Simulation summary

crystal; space group; functional; result
Cu3I2Br; Imm2; HSE06; calculated direct band gap 2.45 eV
BaIn2Te4; P4/nbm; r²SCAN+rVV10; calculated E_gap 1.21 eV
KRu2P2; I4/mmm; PBE; "density 4.87 g/cc; decomposition energy (negative if stable) -184 meV atom⁻¹; cohesion energy 4.91 eV per atom; D(E_F) 0.47 per eV per atom"
WReSiP2; C2/m; the learned potential PET-MAD, at its own relaxed structure and not DFT's; "equilibrium volume predicted by a machine-learned interatomic potential 15.02 Å³/atom; formation energy from a machine learning potential at its own optimized geometries -0.320 eV per atom; formation energy with respect to competing phases, with relaxations and energies from the same ML interatomic potential 91 meV atom⁻¹"